| formula | functional | remark | result |
|---|---|---|---|
| isolated Pt atom on suspended defect-free single-layer 2H-WSe2, strained 6% biaxially in tension | RPBE on r²SCAN+rVV10 geometries | not checked against measurements | activation energy for penetration of the sheet from its lowest-energy site 1.00 eV |
| one Cs atom on suspended single-layer h-BN with a 21.8° tilt GB made of 5-7 rings, N-N bonded | RPBE on r²SCAN+rVV10 geometries | not checked against measurements | activation energy for penetration of the sheet from its lowest-energy site 9.02 eV |
| single W atom on freestanding pristine monolayer PtS2 in the 1T phase | rev-vdW-DF2 on r²SCAN+rVV10 geometries | not checked against measurements; assumes that the spin changes freely; at its deepest site the atom has taken the place of one Pt, which it pushed off | activation energy for penetration of the sheet from its lowest-energy site 1.80 eV |
| one boron atom on suspended defect-free monolayer 1H-WSe2 | rev-vdW-DF2 on r²SCAN+rVV10 geometries | r2SCAN+rVV10 missed the one such barrier measured; bonds of the sheet break open; a lower site may be missing; the top is no saddle, but the path's highest minimum; only between two bound sites, not for getting free; partly strain, at r2SCAN+rVV10's lattice constant | through-sheet barrier measured from the most strongly bound site 1.18 eV |